{"compound": "tetragonal Fe₂Ge₃", "space_group": "P4̄c2", "system": "neutral Fe vacancy (site 2 of 3), 40-site supercell, μ_Ge at the Ge-rich limit", "method": "r2SCAN+rVV10", "remark": "doubtful: it includes the strain energy of another functional's geometry", "formation energy [eV]": 1.65}
{"compound": "trigonal HfSTe", "space_group": "P3m1", "system": "sheet, layer number N = 1", "method": "HSE12s", "calculated min. direct gap [eV]": 1.247}